- initially bare monoclinic HfO2(-111), after adding 5.3 HF per nm², one impact of a neutral 25 eV Ar atom, incident along the normal, on a line that passes 1.68 Å from H 0.8 Å below the top and 1.51 Å from O 1.7 Å below the top, slab at 0 K, depths below the host's highest atom, negative above it: r2SCAN molecular dynamics (remark: one trajectory, not a mean) shortest projectile–atom distance in the 40.2 fs snapshot 2.10 angstrom, shortest projectile–atom distance in the 49.2 fs snapshot 2.01 angstrom, shortest projectile–atom distance in the 58.2 fs snapshot 2.10 angstrom, shortest projectile–atom distance in the 67.2 fs snapshot 2.40 angstrom, shortest projectile–atom distance in the 85.2 fs snapshot 3.27 angstrom, shortest projectile–atom distance in the 94.2 fs snapshot 3.59 angstrom